DFT results

We ran TASK on La on Hf's site near the interface of monoclinic HfO2(001) on amorphous SiO2 (0.9 Å into the monoclinic HfO2 from interface 2, at a site bonded to 7 O) (remark: one site in one model; involves a charge at which the stack's own anions bond to each other; the same calculation in HSE06 missed its lab check) and found that its transition level above valence band of monoclinic HfO2 (+1/-1) is 0.68 eV.